## reaction Ru(acac)2(CO)2* → Ru(acac)(CO)2* + acac* on Al-terminated RuAl(100) precovered with 2.5 CH3 per nm², 1.61 nm² cell, acac: acetylacetonate
harmonic transition-state theory on r2SCAN+rVV10//rev-vdW-DF2 results
remark: the same calculation in rev-vdW-DF2 missed its lab check on clean surfaces' barriers; may be too fast, as any rise to the separated fragments isn't counted
log10(k_1/s⁻¹), forward step, T = 200 °C: 4.5
log10(k_1/s⁻¹), forward step, T = 300 °C: 6.1
log10(k_1/s⁻¹), forward step, T = 400 °C: 7.3

## 4H-SiC in P63mc, Mo on Si's site, 4H polytype, charge 0, spin 1, on the quasi-cubic site of Si, about C3v symmetry, nucleus: C with 4 Si at 1.88 to 1.89 Å, 4.35 Å from the atom with the most spin, mean of 6 alike
DD-PBE0 on HSE06 geometries results
isotropic ¹³C hyperfine coupling constant: 1.55 MHz
dipolar ¹³C hyperfine coupling constant T (A∥ = a_iso + 2T): 0.32 MHz
net spin within the atom's Voronoi cell: 0.004 electrons

## In_Al point defect close to the interface of amorphous Al₂O₃ on amorphous In₃GaZn₂O₈, 1.0 Å into the amorphous Al2O3 from interface 2, at a site bonded to 5 O
HISS results
remark: one site in one model; shallow levels aren't counted
charge state stable throughout the band gap of amorphous In₃GaZn₂O₈: 0.00 e

## the reaction Al(CH2CHCH2)Cl2* → AlCl2* + CH2CHCH2* on Al-terminated NiAl(100)
harmonic transition-state theory on RPBE//rev-vdW-DF2 results
log10(k_1/s⁻¹), forward step, T = 200 °C: 11.9
log10(k_1/s⁻¹), forward step, T = 300 °C: 12.1
log10(k_1/s⁻¹), forward step, T = 400 °C: 12.2
log10 of the site-normalized backward rate constant in s⁻¹ at unit coverages, 300 °C: 6.6
log10 of the reactive sticking coefficient at 300 °C: 0.0

## clean Ni(111), ordered monolayer of the phosphonic acid C12H27O3P (R-PO(OH)2 → RPO3H* + ½ H2, R = dodecyl), 4.81 molecules per nm², 1 per cell
optB88-vdW on rev-vdW-DF2 geometries results
remark: not checked against measurements; uncertain by about 0.2 μB
adsorption-induced change in the spin magnetic moment of the ferromagnetic slab: 0.2 μB per molecule

## Bi diffusion along the coincidence interface of Rh(111) with Al-terminated α-Al2O3(0001), matched at 3:1 surface cells, rotated by 30°, Al2O3 strained by -2.2% and -2.2%
PBEsol results
remark: the same calculation in r2SCAN missed its lab check; an idealized interface; the cell's two interfaces act on each other across the thin layer
relative stability of substitutional Bi (energy above the lowest-energy Bi state there): 0.00 eV
energy of substitutional Bi paired with an Rh-site vacancy, relative to the lowest-energy Bi state there: 0.29 eV

## bare Mo(110), band of the symmetric stretch of H bonded to Mo and Si (mixed with the antisymmetric stretch of H bonded to Mo and Si; 2 modes per cell) at the reacting site before the step Cl* + SiH3* → SiH3Cl (earlier: SiH3Cl dissociates at its bond to Cl), 1.1 nm² cell
r2SCAN+rVV10 results
relative contribution of the named vibration to the band: 67 %

## molybdenum mononitride in Pnma, He trapped at a vacancy of N, He next to 4 Mo and 3 N
r2SCAN+rVV10 on rescaled r2SCAN geometries results
remark: not checked against measurements
E_b of interstitial He to the vacancy (no ZPE, E_b > 0 for attraction): 0.72 eV
E_b(He–vacancy) for interstitial He (positive = bound, incl. r²SCAN ZPE): 0.77 eV

## gallium antimonide in F4̄3m, C on Sb's site at the Ga core of the 30° Shockley partial, Burgers vector 1/6⟨112⟩, line along ⟨110⟩, glide plane (111), core structure: glide set, with its core atoms paired along the line, one defect per 17.3 Å of line
HSE06 on r2SCAN geometries results
remark: the same calculation in r2SCAN missed its lab check in Si; includes the potential of a charged line, which depends on the cell; an electronic state is unsure
defect–dislocation binding energy for q = -1, positive for attraction: 0.30 eV

## am-Al₂O₃ with a surface OH concentration of 7.2 per nm², N atom (bonded to 2 C and Zr; one of 3 alike) of intact adsorbed Zr(NMe2)4, coverage 0.45 per nm²
r2SCAN on r2SCAN+rVV10 geometries results
remark: one small patch, and a learned potential made the glass; the surface is metastable, as it has a lower form; at best metastable, as a reacted form is lower
ground-state Bader charge of N: -1.28 e
Q_Bader of N (final state, incl. core-hole charge): -1.20 e
number of electrons gained by the adsorbate on core-hole formation from Bader analysis, which overestimates the charge transfer: 0.10
highest minus lowest initial-state N 1s core-level shift (CLS) among like atoms: 0.35 eV

## amorphous phase of In-Ga-Zn-O with 1:4:1 cation stoichiometry, nearest metal to an H on metal at interstitial H (charge -1)
LAK ΔSCF on r2SCAN geometries results
remark: not checked against measurements; a learned potential made the glass; without the cell's charged background, about 0.2 eV higher per unit of positive charge; some sites include a lasting rearrangement of the glass; most sites probably have a lower form
lowest shift in Zn 2p core-electron binding energy (ΔCEBE) among 5 zinc sites, measured from the zinc mean in the defect-free film: -0.33 eV
Zn 2p core-level binding energy shift relative to the Zn average in the defect-free film (maximum over 5 sites where the atom is Zn): 0.57 eV

## SiH₂Cl₂(ad) → SiHCl₂(ad) + H(ad) on Ni/Si-terminated NiSi(111) precovered with 6.9 × 10¹⁴ Cl atoms/cm², 1.16 nm² cell
optB88-vdW//rev-vdW-DF2 results
remark: the same calculation in rev-vdW-DF2 missed its lab check on clean surfaces' barriers
activation barrier relative to the adsorbed reactant: 0.85 eV
saddle-point energy with respect to the gaseous reactant: 0.36 eV

## clean Ir(111), band of the bend of IrH bonded to 9 Ir (the lower in wavenumber of 2 such; one mode per cell) at the reacting site after the step Pt(MeCp)Me3 → C9H15Pt* + H* (Pt(MeCp)Me3 dissociates at a C-H bond of the ring's methyl), 1.0 nm² cell
r2SCAN+rVV10 results
remark: not checked against measurements; the product may have lower forms
IR intensity per cell from the dynamic dipole normal to the surface: 0.0 km/mol

## copper dialuminide in I4/mcm, C16 structure, in tension along [001], other stresses relaxed
r²SCAN results
remark: this method missed its lab check; the functionals may not fail in the same way
ideal tensile strength (first maximum of the true stress): 7.18 GPa
σ_ideal/E: 0.042

## clean Ru(101̄0), ordered monolayer of the phosphonic acid C12H27O3P (R-PO(OH)2 → RPO3H* + ½ H2, R = dodecyl)
optB88-vdW on rev-vdW-DF2 geometries results
remark: this kind of calculation missed its lab check
surface coverage giving the lowest energy per molecule, out of 3.49 and 4.36: 4.36 molecules/nm²

## bare GaN(10-10), C atom (bonded to 3 H and C; one of 2 alike) of intact adsorbed AlMe2(OiPr), coverage 1.01 per nm²
r2SCAN+rVV10 results
remark: at best metastable, as a reacted form is lower
interatomic distance between bonded C and H atoms: 1.09 angstrom
bond distance R(C–C): 1.51 angstrom
z coordinate relative to the highest non-hydrogen atom of the slab without adsorbate: 3.1 angstrom

## amorphous In-Ga-Zn oxide (In:Ga:Zn = 3:2:1), metal with the most spin at an O vacancy holding one H (charge 0; with one electron trapped on metals)
LAK on r2SCAN geometries results
remark: not checked against measurements; a learned potential made the glass; the isotropic part lacks core polarization; such forms are almost never the stable ones; some sites may ionize in a larger cell; some sites have a separate and much higher structure than the next lower charge's
mean ⁶⁹Ga Fermi-contact hyperfine coupling across 6 sites where that is Ga: 2056 MHz
A_iso(⁶⁹Ga), minimum over 6 sites where that is Ga: 1294 MHz
highest ⁶⁹Ga Fermi-contact hyperfine coupling across 6 sites where that is Ga: 3236 MHz
scatter (1σ) of the isotropic ⁶⁹Ga hyperfine coupling over 6 sites where that is Ga: 771 MHz

## interstitial N₂ molecule in amorphous In-Ga-Zn oxide (In:Ga:Zn = 1:1:2), mean over sites beside voids
r²SCAN results
remark: a learned potential made the glass; not checked against measurements; a lower hop is often missed; one hop doesn't show how mobile it is
lowest barrier for an elementary N₂ migration step at charge 0: 1.87 eV

## iridium dioxide in P4₂/mnm, cobalt diffusion by exchange with a vacancy, on Ir's site, paired with a vacancy of Ir
RPBE on r2SCAN geometries results
remark: the same calculation in r2SCAN missed its lab check; a lower path may be missing
diffusion activation energy at constant vacancy concentration: 3.69 eV

## Si₀.₅Ge₀.₅(100)(2×1) with two F per dimer (one on each atom), etch step (*GeF)(*Si)2SiF + F2(g) → (*GeF)(*Si)SiF2 + *SiF (F2 breaking the Si-Si back bond), at the Si that starts bonded to F at 1.59, Si at 2.35, Si at 2.35 and Ge at 2.47 Å, whose 2.35 Å bond breaks, 1.22 nm² cell
RPBE//r2SCAN+rVV10 results
remark: not checked against measurements; one random arrangement of the alloy
ΔE_rxn from isolated reactants to product: -6.30 eV

## silicon, antimony-chlorine pair (Sb_Si–Clᵢ), in its lowest form at each charge
DD-r2SCAN results
Ω_rel at q = 0: 29.5 Å^3
lowest (most negative or least positive) strain derivative of the formation energy among defect orientations, (001) biaxial tension, q = 0: -245 meV/%
upper bound over defect orientations of the formation energy change per unit tensile biaxial strain in the (001) plane, defect charge 0: -211 meV/%
rate of change of the formation energy with uniaxial-stress tensile strain along [110], q = 0, lowest value over orientations: -187 meV/%
rate of change of the formation energy with uniaxial-stress tensile strain along [110], q = 0, highest value over orientations: -41 meV/%

## an extra Mo atom in amorphous Hf2Si2O5N2, charge +2, mean over cells
DD-PBE0 on r2SCAN geometries results
remark: not checked against measurements; a learned potential made the glass
migration energy barrier to a distance of 10 Å, referenced to the lowest site: 3.55 eV

## a bilayer of MoSiGeN4 (N-Ge-N-Mo-N-Si-N from the bottom) on MoSi2N4 in AbBcBbA BaAcAaB stacking, sites lettered from the bottom, anions in capitals, strained to a common lattice
HSE06 on r2SCAN+rVV10 geometries results
remark: not checked against measurements
energy of the valence band top at the Gamma point measured from the vacuum level above: -5.120 eV
fraction of the VBM probability density in layer 1 from the bottom: 98 %
fraction of the VBM probability density in layer 2 from the bottom: 2 %
CB edge position (K point) vs. top vacuum level: -3.626 eV
layer 1 contribution to the CBM (layers counted from the bottom): 0.00 %
layer 2 contribution to the CBM (layers counted from the bottom): 100 %

## gas-phase dissociative electron attachment e⁻ + SiBr(NMe2)2 → SiBr(NMe2)⁻ + NMe2
CCSD(T)//ωB97X-D3(BJ) results
remark: not checked against measurements
thermochemical reaction threshold ΔE(0 K): 1.56 eV

## reaction Hf(CH3O)(MeCp)2(CH3)(g) + SiH4(g) → HfSi(s) + 2 cyclo[C(CH2)CHCHCHCH](g) + HCHO(g) + 3 H2(g) + CH4(g)
RPBE//rev-vdW-DF2 results
remark: this method missed its lab check, putting depositions too far uphill
ΔE_elec of reaction: 3.99 eV
Gibbs reaction energy at 200 °C, all gases at 1 bar each: 0.30 eV
Gibbs reaction energy at 300 °C, all gases at 1 bar each: -0.36 eV
Gibbs reaction energy at 400 °C, all gases at 1 bar each: -1.03 eV

## Ti2AlN in P63/mmc, Pt on Al's site
RPBE on r2SCAN geometries results
remark: not checked against measurements
dissolution energy of Pt with elemental bulk Pt and Al as reference states: -0.72 eV

## hafnium orthosilicate in I4₁/amd, vanadium-on-hafnium substitution, charge 0, spin 1/2, about D2d symmetry, nucleus: Hf with 8 O at 2.11 to 2.27 Å, 3.58 Å from the atom with the most spin, mean of 4 alike
HSE06 results
net spin within the atom's Voronoi cell: 0.000 electrons

## aqueous-phase germanium–silicon bond oxidation of Ge(SiH₃)₃-SiH₃ (a model cluster for SiGe) with H₂O₂ as the oxidant and F⁻ present, 3 further explicit waters, etchant at 1 mol/L, its parts already together, a third alternative to the lowest path found, multistep oxidation
ωB97M-V/SMD//B3LYP-D4 results
remark: this method missed its lab check; ωB97M-V's barriers for Ge and SiGe are far above those from measured etch rates
maximum Gibbs energy rise from the reactants or any minimum to a later transition state at 25 °C: 92.3 kJ mol⁻¹

## shorted FeCAP made of (001)-oriented Pca21 HfO₂ and (111)-oriented, titanium-terminated TiN electrodes, 8 cation planes thick, rock-salt TiN strained to fit the film, abrupt single-domain model, polarization counted from cubic fluorite, with 1/2 F added for each outermost cation at its top interface, polarized away from the top interface, at the interface that the polarization points toward
r2SCAN+rVV10 results
remark: not checked against measurements
d(outermost film cations–first electrode plane): 2.60 angstrom
Δz_buckling (first electrode layer): 0.25 angstrom
net Bader charge on the half of the electrode adjacent to the interface: 4.03 e/nm²
average Bader charge of the film's outermost O atoms: -1.34 e
height of the film's outermost O atom relative to its last cation plane: 1.38 angstrom

## amorphous Ga-Zn mixed oxide with a molar Ga-to-Zn ratio of 1:5, Zn atom (neighbours O at 1.89, 2.00, 2.01 and 2.14 Å; nearest metal Ga at 2.97 Å; 2.6 Å from the defect) at interstitial H (charge +1; as a hydroxyl; nearest metals Zn at 2.6 Å, Zn at 2.6 Å, Zn at 2.7 Å, Zn at 3.1 Å and Ga at 3.4 Å)
r²SCAN results
remark: not checked against measurements; a learned potential made the glass; includes a lasting rearrangement of the glass; without the cell's charged background, about 0.2 eV higher per unit of positive charge; with the core hole its sign may differ
Zn 1s XPS binding energy shift (initial-state approximation) referenced to the mean of all Zn sites in the defect-free film: 0.21 eV
change in the atom's initial-state Zn 1s binding energy on introducing the defect: 0.34 eV

## amorphous Ga-Zn mixed oxide with a molar Ga-to-Zn ratio of 1:2, Zn atom (bonded to 4 O; 3.89 Å from the defect) at an O vacancy (charge 0; the missing O was bonded to 1 Ga and 2 Zn; nearest metals Zn at 1.6 Å, Zn at 1.6 Å, Ga at 1.6 Å, Zn at 3.3 Å and Zn at 3.4 Å)
r²SCAN results
remark: such values missed their lab check; a learned potential made the glass
C_Q (e²qQ/h) of ⁶⁷Zn: 24.1 MHz
EFG asymmetry parameter η: 0.21

## O_i near the HfO₂/GaN(0001) interface, 4.4 Å into the amorphous HfO2 from interface 2, the N face, (000-1), of GaN against HfO2, bonded to 3 Hf + 1 O at charge 0, bonded to 4 Hf at charge -2
r²SCAN results
remark: one site in one model; a metastable level in HSE06; includes a wider rearrangement of the stack; not converged with the cell's size; the same calculation in HSE06 missed its lab check
E_t − E_v (0/-1), GaN: 0.82 eV